First-principles data

When Ti3NbO8 (P2/m) (-1.5% biaxial strain in the (100) plane) is calculated with GFN1-xTB (tight binding), the density of states within about 0.4 eV of the Fermi energy is 0.334 states/eV per atom, the energy difference ΔE with respect to the unstrained lattice is 3.037 meV atom⁻¹ and the mean in-plane stress (negative in compression) is -3.556 GPa. We ran vdW-DF-cx on TiFe2Co2Ni7 (P-4m2) and found that its density of states within about 0.4 eV of the Fermi energy is 0.843 states/eV per atom, its spin polarization P close to the Fermi level is -37.87 % and its maximum atom-resolved spin moment is 2.769 μB. When ZrTaF6 (I4/mmm, no. 139) is calculated with r2SCAN+rVV10, the density of states within about 0.4 eV of the Fermi energy is 0.764 states/eV per atom, the C11 is 135.1 GPa, the C12 is 156.7 GPa, the C13 is 21.31 GPa, the C33 is 269.9 GPa and the C44 is -10.36 GPa. We ran r²SCAN on W3VSe8 (P3m1, no. 156) and found that its density of states within about 0.4 eV of the Fermi energy is 0.126 states/eV per atom, its spin polarization P close to the Fermi level is -23.80 % and its maximum atom-resolved spin moment is 0.990 μB.